Simulation summary

## MgNiRh₆ (C2/m, monoclinic)
PET-OMat-S (machine-learned potential) results
K0: 198 GPa

## IrNb₂O₈W (Imm2, orthorhombic)
PET-OMat-S (machine-learned potential) results
remark: without LO-TO splitting
highest phonon wavenumber at q = 0 (without LO–TO splitting): 719 cm⁻¹

## CsCrSO6 (P312), on the lattice of CsMoSO6
DFT-HSE06 results
total magnetic moment per atom: 0.11 μ_B/atom

## Ba₃HfO₇Sn (I4mm, tetragonal)
MS-PBEl results
electron effective mass m*: 0.54 mₑ